Computed values

When a C atom (bonded to O and Ru, and to 3 Mo of the surface; one of 3 alike) of intact adsorbed tricarbonyl(1,3-cyclohexadiene)ruthenium on bare Mo(110) surface (adsorbed at an areal density of 0.89/nm²) is calculated with RPBE ΔSCF on r²SCAN+rVV10 geometries (remark: its lab check passed, but had no case like this), the core-level C 1s binding energy (from the Fermi level, calibrated to one measured line) is 284.80 eV.
When a C atom (bonded to 4 C) of intact adsorbed dicobalt hexacarbonyl tert-butylacetylene on bare amorphous InGaZnO4 (coverage 0.86 per nm²) is calculated with PBEsol ΔSCF on r²SCAN+rVV10 geometries (remark: its lab check passed, but had no case like this; one small patch, and a learned potential made the glass), the core-level C 1s binding energy (from the vacuum level of the adsorbate-free surface, calibrated to one measured line) is 290.98 eV.
We ran PBEsol ΔSCF on r²SCAN+rVV10 geometries on a C atom (in C7H19HfN2O; bonded to 2 H, N and C; one of 2 alike) of the adsorbed product of the step O-Hf(NEtMe)3* + MeOH → O-Hf(NEtMe)2(OMe)* + HNEtMe (earlier: Hf(NEtMe)4 binds at O-H and loses NEtMe as HNEtMe) on α-cristobalite SiO$_2$(101) surface with 4.9 single silanol groups per nm² (adsorbed at an areal density of 0.61/nm²) (remark: its lab check passed, but had no case like this; the product may have lower forms) and found that its core-level C 1s binding energy (from the vacuum level of the adsorbate-free surface, calibrated to one measured line) is 290.54 eV.
When a C atom (bonded to H, 2 C and Hf; one of 10 alike) of intact adsorbed HfCp2Cl2 on Ru(0001) slab with an ordered (2×2) overlayer of O adatoms in threefold hcp positions (¼ monolayer) (adsorbed at an areal density of 0.99/nm²) is calculated with r²SCAN ΔSCF on r²SCAN+rVV10 geometries (remark: its lab check passed, but had no case like this), the core-level C 1s binding energy (from the Fermi level, calibrated to one measured line) is 284.40 eV.